Calculated properties

[r2SCAN] Ca6Pd3Cu (#11): heat of formation = -0.41 eV atom⁻¹
[r2SCAN] InP3 (#166): electronic density of states at the Fermi level N(EF) = 0.10 per eV per atom
[r2SCAN] Y5Ag (P4/mmm): heat of formation = -0.06 eV atom⁻¹
[r2SCAN] Ir2GaAl (P4/mmm): V/N = 13.6 A^3/atom